First-principles data

* SrIrZn2 (R3m): HSE06 D(E) averaged from about 0.2 eV below to about 0.2 eV above E_F 0.377 states/eV per atom, average v_F 5.462 10⁵ m/s
* CsK2P (Fm-3m): HSE06 calculated E_g (direct) 1.914 eV
* Rb2SrCd2O4 (C2/m): MACE-MPA-0+D3(BJ) (machine-learned potential) atomic volume 20.3 Å³/atom
* ZnGa2GeN4 (Pmm2): PBEsol (remark: without LO-TO splitting) highest Γ-point phonon frequency 748 cm^-1
* Zn2SiGeSb4 (I-4): vdW-DF-cx+U (remark: doubtful: it includes the strain energy of another functional's geometry) alloy formation enthalpy from the I-42d parent compounds ZnGeSb2 and ZnSiSb2 0.145 meV atom⁻¹
* Sc2GeSe (R-3m), +1.12% [0001]/[1-100] shear strain: LDA (remark: without LO-TO splitting) highest Γ-point phonon frequency 270 cm^-1
* MoAs2 (Fd-3m): rev-vdW-DF2 calculated band gap 0.00 eV; vs measured: MoAs2 (C2/m): band gap = 0 eV (a metal, no gap)
* Ir2Pt (Immm): PBEsol bulk resistivity at room temperature 7.9 μΩ-cm
* Ir2AgZn3 (Cmmm): PET-OMAD-S (machine-learned potential) lowest optical-branch frequency at the BZ center (negative for an imaginary mode) 54.15 cm^-1
* Ag2Rh3Zn (P4/mmm): WC calculated band gap 0.00 eV
* Ca2N2S (C2/c), +1.6% uniaxial strain parallel to [010]: r²SCAN unit-cell parameter a 13.64 Å, unit cell dimension b 3.986 Å, c 6.711 Å, crystallographic density D_x 2.653 g cm⁻³, mean nearest-neighbour distance 1.997 Å, shortest center-to-vertex distance in the Ca coordination polyhedron 2.356 Å
* K2CaH3F (Immm), -1% biaxial strain in the (001) plane: HSE06+BSE binding energy of the lowest zero-momentum exciton 1.146 eV, lowest bright exciton energy 3.369 eV, n at 589 nm including e–h interaction 1.879